First-principles data

A surface Co atom (bonded to 9 Co, and to Cl of the adsorbate; 0.1 Å above the adsorbate-free surface's top heavy atom; one of 5 alike) beside the adsorbed product of the step MoO2Cl* → MoO2* + Cl* (earlier: MoO2Cl2 dissociates at its bond to Cl) on pristine Co(0001) (coverage = 1.19/nm2) was studied in RPBE ΔSCF on r²SCAN+rVV10 geometries (remark: its lab check passed, but had no case like this; its calibration, in a metal, may not carry over; the product may have lower forms; about the mean of a spin-split line), where its Co 2p3/2 core-level binding energy (CLBE, Fermi-level reference, aligned to one measured peak) equals 778.11 eV.
Within PBEsol ΔSCF on r²SCAN+rVV10 geometries, a surface Co atom (bonded to 7 Si, and to Zr of the adsorbate; 0.6 Å below the adsorbate-free surface's top heavy atom; one of 3 alike) beside intact adsorbed Zr(NEtMe)4 on bare CoSi2(111), ending in a Si-Co-Si trilayer (coverage 0.91 per nm²) (remark: its lab check passed, but had no case like this; its calibration, in a metal, may not carry over) is found to have a Co 2p3/2 core-level binding energy (CLBE, Fermi-level reference, aligned to one measured peak) of 778.44 eV.